With LAK on r²SCAN geometries, we obtain for a Ga atom (bonded to 4 O; 3.92 Å from the defect) at interstitial H (charge -1; as a hydroxyl; nearest metals Zn at 2.3 Å, Ga at 2.5 Å, Zn at 2.8 Å, Ga at 2.9 Å and Ga at 3.2 Å) in InGaZnO4 (amorphous) (remark: such values missed their lab check; a learned potential made the glass; it may ionize in a larger cell; metals trap two of the electrons, and in HSE06 such forms are almost never as stable as charge +1; includes a lasting rearrangement of the glass) a C_Q(⁷¹Ga) of 20.2 MHz.